Computed values

## Ca<sub>2</sub>Pd<sub>4</sub>AuSb<sub>3</sub> [P-4m2, #115], 197Au Mössbauer parameters
DFT (r2SCAN) results
Au quadrupole splitting: 0.87 mm/s
zz component of the Au electric-field-gradient tensor in its principal axis system: 8.18 ×10²¹ V/m²
EFG asymmetry parameter η at the Au site: 0.00

## LaIr<sub>2</sub>Zn<sub>4</sub> [P4<sub>2</sub>/mnm, #136], 193Ir Mössbauer parameters
DFT (r2SCAN) results
Ir quadrupole splitting: -4.64 mm/s
zz component of the Ir electric-field-gradient tensor in its principal axis system: -27.0 ×10²¹ V/m²
EFG asymmetry parameter η at the Ir site: 0.86

## Mg<sub>3</sub>Au<sub>2</sub>Ge [P4/mmm, #123], 197Au Mössbauer parameters
DFT (r2SCAN) results
Au quadrupole splitting: 0.20 mm/s
zz component of the Au electric-field-gradient tensor in its principal axis system: 1.92 ×10²¹ V/m²
EFG asymmetry parameter η at the Au site: 0.00

## Hf<sub>2</sub>IrGe [P2<sub>1</sub>/m, #11], 193Ir Mössbauer parameters
DFT (r2SCAN) results
Ir quadrupole splitting: 0.79 mm/s
zz component of the Ir electric-field-gradient tensor in its principal axis system: 5.11 ×10²¹ V/m²
EFG asymmetry parameter η at the Ir site: 0.00

## La2Rh3IrGe4 [P-4m2], 193Ir Mössbauer spectrum
DFT (r2SCAN) results
Ir quadrupole splitting: -1.03 mm/s
zz component of the Ir electric-field-gradient tensor in its principal axis system: -6.71 ×10²¹ V/m²
EFG asymmetry parameter η at the Ir site: 0.00

## Zr<sub>4</sub>IrAu [F-43m, #216], 193Ir Mössbauer parameters
DFT (r2SCAN) results
Ir quadrupole splitting: 6.04 mm/s
zz component of the Ir electric-field-gradient tensor in its principal axis system: 39.2 ×10²¹ V/m²
EFG asymmetry parameter η at the Ir site: 0.00

## SrAuGa<sub>2</sub>Sn [Imm2, #44], 197Au Mössbauer parameters
DFT (r2SCAN) results
Au quadrupole splitting: -1.35 mm/s
zz component of the Au electric-field-gradient tensor in its principal axis system: -11.9 ×10²¹ V/m²
EFG asymmetry parameter η at the Au site: 0.64

## La<sub>2</sub>IrAg [P2<sub>1</sub>/m, #11], 193Ir Mössbauer parameters
DFT (r2SCAN) results
Ir quadrupole splitting: -2.67 mm/s
zz component of the Ir electric-field-gradient tensor in its principal axis system: -15.9 ×10²¹ V/m²
EFG asymmetry parameter η at the Ir site: 0.75

## AgAuAl [I4mm, #107], 197Au Mössbauer parameters
DFT (r2SCAN) results
Au quadrupole splitting: -1.51 mm/s
zz component of the Au electric-field-gradient tensor in its principal axis system: -14.2 ×10²¹ V/m²
EFG asymmetry parameter η at the Au site: 0.00

## LaPt<sub>3</sub>Au<sub>2</sub> [P6/mmm, #191], 197Au Mössbauer parameters
DFT (r2SCAN) results
Au quadrupole splitting: -3.40 mm/s
zz component of the Au electric-field-gradient tensor in its principal axis system: -32.0 ×10²¹ V/m²
EFG asymmetry parameter η at the Au site: 0.00

## Ni<sub>2</sub>CuAuZn<sub>4</sub> [R-3m, #166], 197Au Mössbauer parameters
DFT (r2SCAN) results
Au quadrupole splitting: -0.06 mm/s
zz component of the Au electric-field-gradient tensor in its principal axis system: -0.56 ×10²¹ V/m²
EFG asymmetry parameter η at the Au site: 0.00

## NbAu [P4/mmm, #123], 197Au Mössbauer parameters
DFT (r2SCAN) results
Au quadrupole splitting: -1.85 mm/s
zz component of the Au electric-field-gradient tensor in its principal axis system: -17.4 ×10²¹ V/m²
EFG asymmetry parameter η at the Au site: 0.00